* Hf2S7SeZr2 (P3m1, #156), +2% uniaxial strain along [0001]: rev-vdW-DF2 calculated lowest direct band-gap energy E_dir 0.961 eV
* BrI (Cmcm, #63), started as Cmcm: rev-vdW-DF2 calculated lowest direct band-gap energy E_dir 1.258 eV
* C24H15F6O8AsS8 (P-1, #2): DFT-LDA calculated lowest direct band-gap energy E_dir 0.180 eV
* HfO6Sc2Sr (R-3, #148): HSE calculated lowest direct band-gap energy E_dir 6.282 eV, G_VRH 73.95 GPa, VRH Young's modulus 189.2 GPa, elastic modulus C11 271.0 GPa, elastic modulus C12 109.7 GPa, elastic modulus C13 71.97 GPa
* HfS3Sr (R-3, #148): DFT-LDA calculated lowest direct band-gap energy E_dir 2.389 eV
* C6H10N4O (P-1): HSE06+D3 calculated lowest direct band-gap energy E_dir 5.174 eV
* As5GaSe6Te3 (P3m1, #156): PBEsol+D3(BJ) (remark: doubtful: the gap is so narrow that the bands may be crossed or inverted) calculated lowest direct band-gap energy E_dir 0.479 eV
* Cd2O8STe (P-4m2, #115), at 0.5 GPa: DD-PBE0 (remark: doubtful: the cell may not be fully relaxed) calculated lowest direct band-gap energy E_dir 6.742 eV